DFT results

According to HSE, Ca4N2ClI (P-6m2) has a frequency of the lowest Γ-point optical mode (negative values denote imaginary frequencies) of 59.85 cm^-1. According to GGA-PBEsol, Na2TlPSe4 (I-42m) has a frequency of the lowest Γ-point optical mode (negative values denote imaginary frequencies) of 13.65 cm^-1, an average ε∞ of 6.253, a static refractive index n(0) averaged over directions of 2.501 and a signed birefringence (nε − nω) of 0.238. At the rVV10 level, Zr3S2Se4 (R3) (+1% uniaxial strain along [0001]) shows an average volume per atom of 25.3 Å³/atom. At the HSE level, lead cadmium tin telluride (Pb₂CdSnTe₄) (P4mm) shows a frequency of the lowest Γ-point optical mode (negative values denote imaginary frequencies) of -48.19 cm^-1. At the r²SCAN-L level, scandium tin selenide (Sc₂SnSe) (R-3m) (remark: doubtful: it relaxed to a cell whose proportions differ from the given one's by over 8%) shows an average volume per atom of 23.0 Å³/atom. At the DFT-LDA level, Sr2AgGa (P4/mmm) shows an average volume per atom of 26.8 Å³/atom. According to MACE-MPA-0 (machine-learned potential), SiGe (P3m1) has an average volume per atom of 21.9 Å³/atom. At the GGA-PBEsol level, scandium aluminum nitride (ScAlN₂) (C2/m) shows an average volume per atom of 11.5 Å³/atom. At the r²SCAN+rVV10 level, Pd₂CuIn intermetallic (I4/mmm) shows a mean density of states in a window of roughly ±0.2 eV centred on EF of 0.234 states/eV per atom and a ⟨vF⟩ of 10.76 10⁵ m/s. At the DFT-LDA level, V₂WMo intermetallic (Fm-3m) (P = 3 GPa) shows a frequency of the lowest Γ-point optical mode (negative values denote imaginary frequencies) of 202.4 cm^-1. According to r²SCAN, baddeleyite-type NbNO (P2₁/c) has a formation energy of -1.99 eV atom⁻¹. At the HSEsol level, lanthanum palladium indium silicide (LaPdIn₂Si) (Imm2) shows a calculated band gap Eg of 0.00 eV.